First-principles data

compound & system & functional & remark & result \\
\hline
AlH(EtCp) adsorbed on Al/Ru-terminated RuAl(110) & - & rev-vdW-DF2 & an adsorbate's ring lies on the surface, and has nearly left its metal; some starts fell apart, so it may be short-lived & nearest-neighbour Al_ads–Ru_surf distance 2.44 angstrom; shortest bond from adsorbate Al to surface Al 2.57 angstrom; nearest-neighbour C_ads–Ru_surf distance 2.23 angstrom; nearest-neighbour H_ads–Ru_surf distance 1.69 angstrom; maximum C-C bond length within the adsorbate 1.54 angstrom; length of the Al–C bond in the adsorbed state 2.06 angstrom \\
AlH3(N(CH3)3) adsorbed on Ru(0001) precovered with 2.5 acac per nm² & 1.59 nm² cell, acac: acetylacetonate & rev-vdW-DF2 & - & nearest-neighbour Al_ads–Ru_surf distance 2.42 angstrom; nearest-neighbour H_ads–Ru_surf distance 1.70 angstrom; length of the Al–N bond in the adsorbed state 2.04 angstrom; length of the C–N bond in the adsorbed state 1.49 angstrom; longest Al–H bond in the adsorbed species 1.81 angstrom \\